Formula, Case, Theory, Integrated spin magnetization in the atom's Voronoi volume [electrons], s contribution to the site's PAW-sphere spin magnetisation [electrons], l = 1 component of the spin population in the atom's PAW sphere [electrons]
Si (silicon), "Au_Si–Oᵢ, charge 0, spin 1/2, about Cs symmetry, nucleus: Si with 4 Si at 2.33 to 2.36 Å, 4.72 Å from the atom with the most spin, mean of 2 alike", HSE06, 0.016, 0.001, 0.007